[LAK] rutile tin dioxide: hole mass (harmonic mean over directions) = 1.461 m_e
[GGA-PBEsol] InGaAl2AsP2Sb (space group Pm), +1.5% shear strain between [001] and [010] (remark: doubtful: the gap is so narrow that the bands may be inverted): hole mass (harmonic mean over directions) = 0.159 m_e
[GGA-PBE] SrAl₂ZrO₆ (space group R32) (remark: doubtful): hole mass (harmonic mean over directions) = 1.957 m_e
[GGA-PBE] W3MoSe8 (space group Imm2), -2.25% biaxial strain in the (010) plane, other dimensions held (remark: doubtful): hole mass (harmonic mean over directions) = 0.933 m_e
[GLLB-SC] Sr₂TiSnO₆ (space group I4/m), (001) plane strained biaxially by +1% (remark: doubtful): hole mass (harmonic mean over directions) = 1.732 m_e
[rVV10] W₃MoSe₇Te (space group Cm), under +2.25% shear between [001] and [010]: hole mass (harmonic mean over directions) = 0.990 m_e, energy relative to the unstrained cell = 2.218 meV/atom, shear stress = 1.431 GPa
[GLLB-SC] zinc carbonate (ZnCO₃) (space group R-3c), constrained to the CdCO₃ lattice (remark: doubtful): hole mass (harmonic mean over directions) = 2.386 m_e
[DFT-LDA] ordered GeSe₀.₅Te₀.₅ (space group Pmn2₁): hole mass (harmonic mean over directions) = 0.241 m_e